1. Al2 Cu3 Pt2 [No. 160], neutral vacant Al site (next to 6 Al, 3 Cu and 3 Pt), 28-atom cell: DFT (r2SCAN) density of states within about 0.4 eV of the Fermi level 0.423 states/eV per atom